At the PBEsol level, GaAlNP (Pmm2) shows a V/N of 15 Å3/atom.